{"formula": "am-InGaZnO4", "case": "Zn atom (neighbours O at 1.98, 2.03, 2.07, 2.13 and 2.25 Å; nearest metal Ga at 3.02 Å; 2.31 Å from the defect) at interstitial H (charge 0; as H on metal; nearest metals Zn at 1.8 Å, Zn at 2.3 Å, In at 3.2 Å, Ga at 3.2 Å and In at 3.3 Å)", "xc": "HSE06 on r²SCAN geometries", "remark": "a learned potential made the glass; the structure isn't a minimum in HSE06; this form is never the stable one in HSE06", "site-projected s spin magnetisation (PAW sphere) [electrons]": -0.003, "α minus β p-electron population in the atom's PAW sphere [electrons]": 0.000, "atomic d spin population ρd within the PAW radius [electrons]": 0.009}